DFT results

(10-17) rhombohedral Y2CTe surface (R-3m) by r²SCAN → E_surf 0.80 J m-2
(102) sarcopside-type Ni3P2O8 surface (P2_1/c) by r2SCAN+U → E_surf 0.70 J m-2
(101) chalcopyrite CaGeN2 surface by r²SCAN → E_surf 1.60 J m-2
(21-30) hexagonal Sc2O2Se surface (P6_3/mmc) by r²SCAN → E_surf 0.94 J m-2
(11-1) monoclinic Pd5B surface (P2_1/c) by r²SCAN → E_surf 1.62 J m-2
(100) tetragonal GaCuTe2 surface (P-4m2) by r²SCAN → E_surf 0.45 J m-2
(01-15) rhombohedral Zr5In2N3 surface (R-3m) by r²SCAN → E_surf 1.54 J m-2
(31-1) monoclinic Ta2Ho2C3 surface (C2/m) by r²SCAN → E_surf 1.63 J m-2
(21-31) rhombohedral BiHo6O12 surface (R-3) by r²SCAN → E_surf 0.98 J m-2
(021) monoclinic SnTi3O8 surface (P2) by r2SCAN+rVV10 → E_surf 1.52 J m-2
(113) tetragonal Al8CoMg2 surface (P4/mmm), no spin by r²SCAN → E_surf 1.10 J m-2
Mo3Al2Si4 (C2), (001) surface by r²SCAN → E_surf 2.13 J m-2